DFT results

HSE06+BSE predicts that HfSiO4 (I41/amd) has an electron–hole binding energy of the lowest direct excitonic state of 1.016 eV, a lowest dipole-allowed exciton energy of 6.631 eV and a refractive index n at 589 nm with electron-hole interaction of 1.985.
DFT (PBEsol) gives Ta$_4$Hf$_3$VC$_6$ (P1, #1) a mean density of states in a window of roughly ±0.4 eV centred on E$_F$ of 0.361 states/eV per atom and a formation energy referenced to the C2/m phases of Ta$_2$V$_2$C$_3$ and Ta$_2$Hf$_2$C$_3$ of 31.07 meV atom⁻¹.
HSE06 hybrid DFT predicts that the (010) surface of Li3Tl2Br5 (C2/m) (4.2 Å film) has a surface energy of 0.12 J/m2.
AM05 gives TcPdO$_4$ (P2$_1$/c, #14) (remark: doubtful: it includes the strain energy of another functional's geometry) a formation energy per atom of -1.02 eV/atom.
vdW-DF2 gives NbTi$_2$Si$_2$C$_5$ (P3m1, #156) a mean density of states in a window of roughly ±0.4 eV centred on E$_F$ of 0.332 states/eV per atom.
HSE06 hybrid DFT predicts that Ti$_4$Ta$_4$W$_3$(110) surface (C2/m, #12) (slab thickness = 8.9 Å) has a computed bandgap energy of 0.00 eV.
HISS gives CdInAsS(11$\bar{2}$0) surface (R3m, #160) (slab thickness = 12.7 Å) a conduction band minimum below the vacuum level of 3.99 eV.
DD-r2SCANH predicts that Ta$_{\mathrm{Li}}^{0}$ in LiTaIrAl (F$\bar{4}$3m, #216) (32 atoms/cell) has a maximum atom-resolved spin moment of 0.744 μ_B.